Computed values

CrAs2 (space group C2/m) by r²SCAN -> min. Cr–1NN distance 2.446 Å, distance from chromium to the furthest atom in its first coordination sphere 2.863 Å